## trigonal Rh2Al3 (P-3m1), (0001) surface, 10.2 Å film
hybrid DFT (HSE06) results
remark: doubtful: it includes the strain energy of another functional's geometry
surface energy per unit area: 1.59 J/m2

## orthorhombic SrNi2Si (Pmmn), (100) surface, 7.9 Å film
HSE12s results
remark: doubtful
average DOS within approximately ±0.2 eV of the Fermi level: 0.360 states/eV per atom